Simulation summary

ordered Mg0.75Zn0.25O in Cm; DFT-HSE06; calculated Eg^dir: 4.32 eV; ρ_calc: 3.55 g cm⁻³; decomposition energy (negative if stable): 66 meV/atom
Ag1 In2 P1 Se2 in I-4m2; DFT-HSE06; calculated Eg^dir: 0.86 eV
Eu1 O4 Tm2 in Pnma; DFT-HSE06 (remark: 4f levels left out); calculated Eg^dir: 2.05 eV
Cu3 Ga3 Se8 Si1 in P-4; DFT-HSE06; calculated Eg^dir: 1.98 eV